Calculations on the gas-phase reaction InH2(OH) → InH(OH) + H with a collision-limit estimate on ωB97M-V//PBE0-D3(BJ) (remark: not checked against measurements) yield a log10 of an upper bound on the high-pressure rate constant in s⁻¹ (200 °C) of -15.9, a log10 of an upper bound on the high-pressure rate constant in s⁻¹ (300 °C) of -10.2 and a log10 of an upper bound on the high-pressure rate constant in s⁻¹ (400 °C) of -6.2. With a collision-limit estimate on ωB97M-V//PBE0-D3(BJ), we obtain for the gas-phase reaction Al(iBu)Cl2 → AlCl2 + iBu (remark: not checked against measurements) a log10 of an upper bound on the high-pressure rate constant in s⁻¹ (200 °C) of -18.4, a log10 of an upper bound on the high-pressure rate constant in s⁻¹ (300 °C) of -11.8 and a log10 of an upper bound on the high-pressure rate constant in s⁻¹ (400 °C) of -7.1. With a collision-limit estimate on CCSD(T)//PBE0-D3(BJ), we obtain for the gas-phase reaction MnCp(CO)2(NMe3) → MnCp(CO)2 + NMe3 (remark: not checked against measurements; a ground state's spin is unsure) a log10 of an upper bound on the high-pressure rate constant in s⁻¹ (200 °C) of 3.8, a log10 of an upper bound on the high-pressure rate constant in s⁻¹ (300 °C) of 6.7 and a log10 of an upper bound on the high-pressure rate constant in s⁻¹ (400 °C) of 8.8. Calculations on the gas-phase reaction GaHBr2 → GaHBr + Br with a collision-limit estimate on r2SCAN-D4//PBE0-D3(BJ) (remark: not checked against measurements) yield a log10 of an upper bound on the high-pressure rate constant in s⁻¹ (200 °C) of -22.8, a log10 of an upper bound on the high-pressure rate constant in s⁻¹ (300 °C) of -15.9 and a log10 of an upper bound on the high-pressure rate constant in s⁻¹ (400 °C) of -11.0. With a collision-limit estimate on ωB97M-V//PBE0-D3(BJ), we obtain for the gas-phase reaction GeCl3(SH) → GeCl3 + SH (remark: not checked against measurements) a log10 of an upper bound on the high-pressure rate constant in s⁻¹ (200 °C) of -15.7, a log10 of an upper bound on the high-pressure rate constant in s⁻¹ (300 °C) of -9.9 and a log10 of an upper bound on the high-pressure rate constant in s⁻¹ (400 °C) of -5.8. With a collision-limit estimate on r2SCAN-D4//PBE0-D3(BJ), we obtain for the gas-phase reaction W(SiMe3)Cl5 → WCl5 + SiMe3 (remark: not checked against measurements; spin-orbit coupling is treated only roughly) a log10 of an upper bound on the high-pressure rate constant in s⁻¹ (200 °C) of 5.2, a log10 of an upper bound on the high-pressure rate constant in s⁻¹ (300 °C) of 7.6 and a log10 of an upper bound on the high-pressure rate constant in s⁻¹ (400 °C) of 9.2. Calculations on the gas-phase reaction AuMe3(OH2) → AuMe3 + H2O with a collision-limit estimate on CCSD(T)//PBE0-D3(BJ) (remark: not checked against measurements) yield a log10 of an upper bound on the high-pressure rate constant in s⁻¹ (200 °C) of 10.6, a log10 of an upper bound on the high-pressure rate constant in s⁻¹ (300 °C) of 11.6 and a log10 of an upper bound on the high-pressure rate constant in s⁻¹ (400 °C) of 12.4. With a collision-limit estimate on ωB97M(2)//PBE0-D3(BJ), we obtain for the gas-phase reaction LaI2 → LaI + I (remark: not checked against measurements; a ground state's spin is unsure) a log10 of an upper bound on the high-pressure rate constant in s⁻¹ (200 °C) of -25.5, a log10 of an upper bound on the high-pressure rate constant in s⁻¹ (300 °C) of -18.4 and a log10 of an upper bound on the high-pressure rate constant in s⁻¹ (400 °C) of -13.4. With a collision-limit estimate on ωB97M(2)//PBE0-D3(BJ), we obtain for the gas-phase reaction [CdI2]2 → 2 CdI2 (remark: not checked against measurements) a log10 of an upper bound on the high-pressure rate constant in s⁻¹ (200 °C) of 7.2, a log10 of an upper bound on the high-pressure rate constant in s⁻¹ (300 °C) of 8.8 and a log10 of an upper bound on the high-pressure rate constant in s⁻¹ (400 °C) of 10.0. With a collision-limit estimate on PBE0-D3(BJ), we obtain for the gas-phase reaction Ge(EtCp)2 → Ge(EtCp) + EtCp (remark: not checked against measurements) a log10 of an upper bound on the high-pressure rate constant in s⁻¹ (200 °C) of -8.0, a log10 of an upper bound on the high-pressure rate constant in s⁻¹ (300 °C) of -2.9 and a log10 of an upper bound on the high-pressure rate constant in s⁻¹ (400 °C) of 0.6. With a collision-limit estimate on ωB97M(2)//PBE0-D3(BJ), we obtain for the gas-phase reaction RuCpEt(CO)2 → RuCp(CO)2 + Et (remark: not checked against measurements) a log10 of an upper bound on the high-pressure rate constant in s⁻¹ (200 °C) of -6.0, a log10 of an upper bound on the high-pressure rate constant in s⁻¹ (300 °C) of -1.4 and a log10 of an upper bound on the high-pressure rate constant in s⁻¹ (400 °C) of 1.8. Calculations on the gas-phase reaction TeH(hmds) → TeH + hmds (hmds: bis(trimethylsilyl)amido) with a collision-limit estimate on r2SCAN-D4//PBE0-D3(BJ) (remark: not checked against measurements; spin-orbit coupling is treated only roughly) yield a log10 of an upper bound on the high-pressure rate constant in s⁻¹ (200 °C) of -3.8, a log10 of an upper bound on the high-pressure rate constant in s⁻¹ (300 °C) of 0.0 and a log10 of an upper bound on the high-pressure rate constant in s⁻¹ (400 °C) of 2.7. Calculations on the gas-phase reaction Ta(NEt)Et3 → Ta(NEt)Et2 + Et with a collision-limit estimate on CCSD(T)//PBE0-D3(BJ) (remark: not checked against measurements) yield a log10 of an upper bound on the high-pressure rate constant in s⁻¹ (200 °C) of -14.8, a log10 of an upper bound on the high-pressure rate constant in s⁻¹ (300 °C) of -8.8 and a log10 of an upper bound on the high-pressure rate constant in s⁻¹ (400 °C) of -4.6. Calculations on the gas-phase reaction ReO3(NEtMe) → ReO3 + NEtMe with a collision-limit estimate on ωB97M-V//PBE0-D3(BJ) (remark: not checked against measurements) yield a log10 of an upper bound on the high-pressure rate constant in s⁻¹ (200 °C) of -18.0, a log10 of an upper bound on the high-pressure rate constant in s⁻¹ (300 °C) of -11.5 and a log10 of an upper bound on the high-pressure rate constant in s⁻¹ (400 °C) of -6.9. With a collision-limit estimate on PBE0-D3(BJ), we obtain for the gas-phase reaction AlH2(OSiMe3) → AlH2 + OSiMe3 (remark: not checked against measurements) a log10 of an upper bound on the high-pressure rate constant in s⁻¹ (200 °C) of -41.3, a log10 of an upper bound on the high-pressure rate constant in s⁻¹ (300 °C) of -31.0 and a log10 of an upper bound on the high-pressure rate constant in s⁻¹ (400 °C) of -23.7. With a collision-limit estimate on ωB97M(2)//PBE0-D3(BJ), we obtain for the gas-phase reaction AsCl2(OEt) → AsCl2 + OEt (remark: not checked against measurements) a log10 of an upper bound on the high-pressure rate constant in s⁻¹ (200 °C) of -15.4, a log10 of an upper bound on the high-pressure rate constant in s⁻¹ (300 °C) of -9.2 and a log10 of an upper bound on the high-pressure rate constant in s⁻¹ (400 °C) of -4.9.